ZnAuPd (I4mm) was studied in PET-OMAD-S (machine-learned potential), where its elastic constant C44 equals 68.87 GPa, its Poisson's ratio (Hill average) equals 0.390, its longitudinal speed of sound in a polycrystal equals 3.886 km/s, its transverse speed of sound in a polycrystal equals 1.648 km/s and its elastic Debye temperature equals 225.8 K. Within PBEsol, WTiTaSi$_{6}$ (Fmm2) is found to have an energy of formation of -0.50 eV/atom. Within PBEsol, GaAlPBi (Pmm2) is found to have an energy of formation of -0.10 eV/atom. pentalithium aluminate (P2/m) was studied in PBEsol, where its elastic Debye temperature equals 882.1 K. Within PET-OMat-S (machine-learned potential), Sc$_{3}$LuB$_{8}$ (P6/mmm) is found to have an elastic constant C44 of 181.6 GPa, a highest zone-centre vibration of the computed cell of 767.3 cm⁻¹, an energy of mixing from ScB2 and LuB2 in the P6/mmm structure of 8.829 meV/atom, a Poisson's ratio (Hill average) of 0.105, a longitudinal speed of sound in a polycrystal of 8.941 km/s and a transverse speed of sound in a polycrystal of 5.941 km/s. Within rev-vdW-DF2, antifluorite lithium telluride (Fm$\bar{3}$m) (-0.5% equibiaxial strain in (001)) is found to have an energy relative to the unstrained cell of 0.202 meV/atom and a mean in-plane stress, positive in tension of -0.286 GPa. GaIn$_{2}$Y$_{2}$N$_{5}$ (R$\bar{3}$m) ((10$\bar{1}$0) plane strained biaxially by -2.25%, remaining dimensions unchanged) was studied in HSE06, where its lowest optical phonon at the zone centre (negative if imaginary) equals 69.42 cm⁻¹. Te$_{2}$O$_{3}$F$_{2}$ (P$\bar{1}$) ((001) plane strained biaxially by +2%, remaining dimensions unchanged) was studied in vdW-DF-cx, where its theoretical smallest direct gap equals 3.586 eV.